Computed values

Calculations on ordered MgS0.5Se0.25Te0.25 (No. 99) with AM05 yield an electron effective mass m* of 0.29 m_e.